DFT results

With GFN1-xTB (tight binding), we obtain for monoclinic ordered Al₀.₇₅Ga₀.₂₅P₀.₅As₀.₅ (space group Pm) a mixing energy relative to Al₂PAs and Ga₂PAs in the Pmc21 structure of -29.25 meV/atom.
With vdW-DF, we obtain for orthorhombic ordered Al₀.₅Ga₀.₅P₀.₅As₀.₅ (space group Pmc2₁) a mixing energy relative to Al₂PAs and Ga₂PAs in the Pmc21 structure of 1.769 meV/atom.